DFT results

Compound; System; Functional; Length of the new Si-Si bond in the product [Å]; Final length of the Si-H bond formed in the reaction [angstrom]
H-covered Si(111); reaction SiHCl(g) + H* → SiH2Cl* (insertion in a surface bond) at a surface Si atom, 1.15 nm² cell; r2SCAN+rVV10; 2.34; 1.48